## thermal ALD of TiSi2 on Si-terminated C49-TiSi2(021) (axes a < c < b) from TiCl4, then SiH4, then H2, doses: 10 Pa for 2 s then 100 Pa for 10 s then 100 Pa for 10 s, with 5 s purges
a mean-field microkinetic model on rev-vdW-DF2 (worse than guessing on published processes) results
remark: this model missed its lab check; some by-products' volatility is assumed; no growth of TiSi2; that may be false, as this functional puts deposition too far uphill
net number of Si atoms deposited per unit area per cycle at 100 °C: 0.00 atoms/nm²
net number of Ti atoms deposited per unit area per cycle at 100 °C: 0.00 atoms/nm²
net number of Si atoms deposited per unit area per cycle at 200 °C: 0.022 atoms/nm²
net number of Ti atoms deposited per unit area per cycle at 200 °C: 0.011 atoms/nm²

## thermal ALD of WSi2 on Si-terminated tetragonal WSi2(112) from WBr5, then Si3H8, doses: 10 Pa for 2 s then 100 Pa for 10 s, with 5 s purges
a mean-field microkinetic model on RPBE//rev-vdW-DF2 (worse than guessing on published processes) results
remark: this model missed its lab check; growth from the precursor alone may be false; some by-products' volatility is assumed; saturation is unsure, as dense layers rebuild the surface; no growth of WSi2; that may be false, as this functional puts deposition too far uphill; not yet steady
net number of Si atoms deposited per unit area per cycle at 100 °C: -0.077 atoms/nm²
net number of W atoms deposited per unit area per cycle at 100 °C: 0.00 atoms/nm²

## thermal ALD cycle TaI5 → purge → SiH2Cl2 → purge for TaSi2 on the Si-terminated (10-12) surface of TaSi2, doses: 10 Pa for 2 s then 100 Pa for 10 s, with 5 s purges
a mean-field microkinetic model on r2SCAN+rVV10//rev-vdW-DF2 (worse than guessing on published processes) results
remark: this model missed its lab check; growth from the precursor alone may be false; no growth of TaSi2; that may be false, as this functional puts deposition too far uphill; the amount may depend on the film's assumed reach; the outcome rests on a by-product's vapour pressure, which is very unsure
net number of Si atoms deposited per unit area per cycle at 200 °C: 0.00 atoms/nm²
net number of Ta atoms deposited per unit area per cycle at 200 °C: 0.00 atoms/nm²